DFT results

Formula, Case, Functional, Wiberg bond order from Bi to Cl, Lowest Wiberg bond order from Bi to water, Highest Wiberg bond order from Bi to water
dication [BiCl(H2O)7]²⁺ in water, "dodecahedral, singlet", ωB97M-V/SMD//B3LYP-D4 with no outer waters, 0.60, 0.15, 0.24